Computed values

An isolated sheet of Sn₄Ge₄Se₅Te₃ (space group Pm) (2L) was studied in TPSS (remark: doubtful), where its electron affinity equals 3.74 eV.
Within r2SCAN meta-GGA, aluminum at the zinc position (AlZn) in Sr₄Zn (space group Pm3̄m) (1 out of 8) is found to have a DOS near EF (about ±0.4 eV) of 1.255 states/eV per atom.
Within DFT (PBEsol), a neutral F vacancy in AcGaF6 (space group R-3m) (24-atom cell) is found to have a total magnetic moment per cell of 1 μ_B and a maximum local spin moment of 0.174 μ_B.
Within r2SCAN meta-GGA, Zr₄CoNi₃Ge₄ (space group I4̄2m) is found to have a DOS near EF (about ±0.4 eV) of 0.620 states/eV per atom.
Cd₉Al₂Zn₁₃O₂₄ (space group P3) (dopants far apart) was studied in r²SCAN+rVV10 (remark: doubtful: the reference from which the result counts may be unsound), where its energy change ΔE on forming the pair from isolated defects equals 1.179 eV.
Sc₂AgGa (space group P4/mmm) was studied in DFT (PBEsol) (remark: without LO-TO splitting), where its highest-frequency Γ mode without LO–TO splitting equals 220 cm-1.
Se substituting for P (next to 1 Al and 3 In) in InAl3P2As2 (space group P3m1) (1 in 18) was studied in HSE06 hybrid DFT (remark: doubtful: it includes the strain energy of another functional's geometry), where its substitutional energy equals 0.70 eV.
Indium at the tin position (InSn) (site 1 of 2) in Sn₂GeSi₁₁ (space group Cm) (1 out of 6) was studied in HSE06 hybrid DFT (remark: doubtful), where its total magnetic moment per cell equals 0.000 μ_B and its maximum local spin moment equals 0.000 μ_B.